Computed values

## ScAs [P-6m2, #187]
Boltzmann transport at a constant relaxation time (r²SCAN's bands fitted to HSE06's, with spin-orbit coupling) results
Seebeck coefficient α (no doping, 600 K): 21 μV/K
electron m*_cond at n = 10²⁰ cm⁻³ and 600 K: 0.30 m_e
thermopower at 600 K for electron doping of 10²⁰ cm⁻³ within the constant scattering time approximation: -7 μV/K
p-type conductivity mass at 600 K and a doping level of 10²⁰ cm⁻³: 0.10 m_e
S (p-type, 10²⁰ cm⁻³, 600 K, constant τ): 35 μV/K
n-type Fermi surface complexity factor Nv*K* at 10²⁰ cm⁻³ and 600 K: 7.4